DFT results

* BH2/Ir(211) with 1.6 acac nm⁻² preadsorbed, 1.82 nm² cell, acac: acetylacetonate: rev-vdW-DF2 (remark: the layer rearranges into a lower form than its reference; an adsorbed state may be short-lived; the search may have missed a lower arrangement of the layer) d_min(B–Ir), adsorbate B to surface Ir 2.05 angstrom, d_min(H–Ir), adsorbate H to surface Ir 1.79 angstrom, longest B-H bond length in the adsorbate 1.37 angstrom